When Si2H6 adsorbed at Ni/Si-terminated NiSi(111) with 1.3 nm⁻² of pre-adsorbed iPr-amd (1.54 nm² cell, iPr-amd: N,N'-diisopropylacetamidinate) is calculated with rev-vdW-DF2 (remark: an adsorbed state may be short-lived), the Bader charge on the adsorbate (net) is -0.03 e, the work function change upon adsorption, ΔΦ is 0.15 eV and the highest harmonic vibrational frequency of the adsorbate is 2160 1/cm.
When CH3CH2CH(ads) on Rh(100) is calculated with rev-vdW-DF2, the Bader charge on the adsorbate (net) is -0.24 e, the adsorption-induced work function shift Δφ for a surface area of 1.16 nm² per adsorbate is -0.42 eV and the highest harmonic vibrational frequency of the adsorbate is 3015 1/cm.
We ran rev-vdW-DF2 on CH2CH2OH adsorbed on Ru(0001) precovered with 1.9 chd per nm² (1.59 nm² cell, chd: 1,3-cyclohexadiene) and found that its Bader charge on the adsorbate (net) is -0.31 e, its work function change upon adsorption, ΔΦ is 0.07 eV and its highest harmonic vibrational frequency of the adsorbate is 3377 1/cm.
When MoF6 on the OH/H-terminated Si0.5Ge0.5(100) surface (OH on each dimer's Si, H on its Ge, on alternate sides of the row) (molecularly adsorbed at 0.82 per nm²) is calculated with r2SCAN+rVV10 (remark: the gap nearly closes, so it's sensitive to the cell and method; one random arrangement of the alloy; at best metastable, as a reacted form is lower in r2SCAN+rVV10), the Bader charge on the adsorbate (net, positive for electron loss) is -0.77 e, the vacuum level shift upon adsorption is 1.58 eV and the size of the Hirshfeld-partitioned spin moment on the adsorbed species is 0.79 Bohr magnetons.